Computed values

compound, case, functional, remark, length of the shortest adsorbate-to-surface S-Ni bond [Å], length of the shortest adsorbate-to-surface O-Si bond [Å], largest change in sulfur-oxygen bond length on adsorption [Å]
"SO2 on clean NiSi(010) (Pnma setting, b the shortest axis)", "coverage 0.89 per nm², intact", r2SCAN+rVV10, "the thin slab distorts; the surface is metastable, as it has a lower form", 2.31, 1.72, 0.189